When monoclinic Ta-Nb-Ru-Co compound Ta₂Nb₂Ru₅Co (space group Cm, #8) is calculated with HSE06 (remark: doubtful: it includes the strain energy of another functional's geometry), the energy of mixing from Nb4Ru5Co and Ta4Ru5Co in the C2/m structure is 0.163 meV/atom.
We ran GAM on monoclinic Ta-Nb-Ru-Co compound TaNb₃Ru₅Co (space group Cm, #8) (remark: doubtful: it includes the strain energy of another functional's geometry) and found that its energy of mixing from Nb4Ru5Co and Ta4Ru5Co in the C2/m structure is -1.931 meV/atom.